Calculated properties

| compound | system | method | remark | outward E_kin of NH after escape (estimate for 10.84 eV recoil) [eV] | outward E_kin of NH after escape (estimate for 11.47 eV recoil) [eV] |
|---|---|---|---|---|---|
| AlN(10-10), with one OH on each top Al and one H on each top N | recoil ejection of NH from the surface, kick along the outward normal to the group NH as a whole, which has 3 N-Al bonds to the surface and whose N lies 2.25 Å below the highest atom, 0.93 nm² cell at 0 K | r2SCAN molecular dynamics | not checked against measurements | 0.26 | 1.28 |